[DFT-r2SCAN] B1 CTi, ruthenium incorporated on the titanium sublattice (Ru_{Ti}) (remark: not checked against measurements): relaxation volume = -1.5 Å³, slope of the formation energy with tensile biaxial strain in the (001) plane = 36 meV/%, slope of the formation energy with tensile strain under uniaxial stress along [100] = 15 meV/%
[DD-r2SCAN] alpha-Al2O3 [R-3c], Rh on Al's site, in its lowest form at each charge (remark: not checked against measurements): relaxation volume (charge -1, Fermi level at the valence band top) = 9.5 Å³, relaxation volume (charge -1, Fermi level at the conduction band bottom) = 1.4 Å³